| formula | symmetry | system | functional | remark | result |
|---|---|---|---|---|---|
| α-quartz SiO2 | P3221 | B on Si's site next to interstitial H, net spin 1 μB at charge -1 and 0 μB at charge -2 | DD-r2SCAN | one charge is never the lowest (negative U); it has rearranged away from the named sites; the pair isn't bound at some charges; one vibration describes it poorly; such values missed their lab check | Huang Rhys factor (charge -1, from the geometry of charge -2) 81; effective phonon energy (charge -1, along the -1/-2 configuration coordinate) 33 meV; Huang Rhys factor (charge -2, from the geometry of charge -1) 45; effective phonon energy (charge -2, along the -1/-2 configuration coordinate) 61 meV; emission width at 0 K (hole capture at charge -2) 0.78 eV |
| monoclinic HfO2 | P21/c | Cu on Hf's site, net spin 2 μB at charge -1 and 1 μB at charge -2, in a metastable form at charge -1 | r2SCAN | one vibration describes it poorly; from an extrapolated curve; such values missed their lab check | Huang Rhys factor (charge -1, from the geometry of charge -2) 45 |
| β-Si3N4 | P63/m | P on Si's site, net spin 1 μB at charge 0 and 0 μB at charge -1, in a metastable form at charge 0 | DD-r2SCAN | one charge is never the lowest (negative U); it has rearranged away from the named sites; one vibration describes it poorly; such values missed their lab check | Huang Rhys factor (charge 0, from the geometry of charge -1) 33; effective phonon energy (charge 0, along the 0/-1 configuration coordinate) 68 meV; Huang Rhys factor (charge -1, from the geometry of charge 0) 58; effective phonon energy (charge -1, along the 0/-1 configuration coordinate) 46 meV; emission width at 0 K (hole capture at charge -1) 0.52 eV |